| compound | space group | system | theory | remark | result |
|---|---|---|---|---|---|
| VNb5N6 | R32 | - | SevenNet-l3i5 (machine-learned potential) | - | heat of formation -1.01 eV atom⁻¹ |
| AsBi₃Hg₂Sn₂ | C2 | - | GGA-PBEsol | - | DOS within ~0.4 eV of EF 0.216 states/eV per atom |
| PdTe2 | P-3m1 | -1% uniaxial strain along [11-20] | rev-vdW-DF2 | without LO-TO splitting | ω_max(Γ) 180 cm^-1 |
| rhombohedral FeLaO₃ | - | -2.4% biaxial strain parallel to (0001) | MACE-MPA-0 (machine-learned potential) | - | strain-induced change in total energy 15.96 meV/atom; mean in-plane stress (negative in compression) -8.541 GPa |